Computed values

r2SCAN run on NiRhPt2 in I4/mmm finished: modulus of the Ni atomic spin moment with SO coupling = 0.94 μB, modulus of the Rh atomic spin moment with SO coupling = 0.81 μB, modulus of the Pt atomic spin moment with SO coupling = 0.33 μB, spin contribution to the total magnetic moment with SOC = 2.30 μB per formula unit
r2SCAN+U run on Ni2PtUO8 in Cmmm finished: modulus of the Ni atomic spin moment with SO coupling = 1.59 μB, spin contribution to the total magnetic moment with SOC = 4.03 μB per formula unit
r2SCAN+rVV10 run on (O2)BiF6 in P-1 finished: modulus of the O atomic spin moment with SO coupling = 0.28 μB
r2SCAN run on Am2AlH7 in C2/c finished: modulus of the Am atomic spin moment with SO coupling = 5.76 μB, spin contribution to the total magnetic moment with SOC = 13.70 μB per formula unit
r2SCAN run on Mo2Pt9Zn in P4/mmm finished: modulus of the Mo atomic spin moment with SO coupling = 1.00 μB, spin contribution to the total magnetic moment with SOC = 2.47 μB per formula unit
r2SCAN+U run on NiTiWO6 in P-31c finished: modulus of the Ni atomic spin moment with SO coupling = 1.73 μB
r2SCAN+rVV10 run on K2NbI2Br4 in C2/m finished: modulus of the Nb atomic spin moment with SO coupling = 0.68 μB
r2SCAN+rVV10 run on LaNpBr6 in P-6 finished: modulus of the Np atomic spin moment with SO coupling = 3.70 μB
r2SCAN+U+rVV10 run on V2AtCl5 in Pm finished: modulus of the V atomic spin moment with SO coupling = 1.75 μB
r2SCAN run on Na3Np3SnS8 in R-3m finished: modulus of the Np atomic spin moment with SO coupling = 3.34 μB, spin contribution to the total magnetic moment with SOC = 10.84 μB per formula unit
r2SCAN run on WCrPt6 in P4/mmm finished: modulus of the W atomic spin moment with SO coupling = 0.32 μB, modulus of the Cr atomic spin moment with SO coupling = 3.47 μB, spin contribution to the total magnetic moment with SOC = 4.22 μB per formula unit
r2SCAN run on Hf3VIn2C2 in P3m1 finished: modulus of the V atomic spin moment with SO coupling = 0.91 μB